First-principles data

DFT-r2SCAN run on a-In-Ti-O (In:Ti = 5:1) containing an H_i defect, simulation cell of 155 atoms, sample ID 6 (remark: a learned potential made the glass; the activation energy is too high, to judge by measurements on In-Ga-Zn oxides) finished: activation energy for long-range migration out of the deepest trap site, charge +1 = 1.41 eV
HSE06 (relaxed in HSE06) run on a-In-Ga-O (In:Ga = 1:1) containing an H_i defect, simulation cell of 180 atoms, sample ID 1 (remark: a learned potential made the glass; the activation energy is too high, to judge by measurements) finished: activation energy for long-range migration out of the deepest trap site, charge +1 = 1.31 eV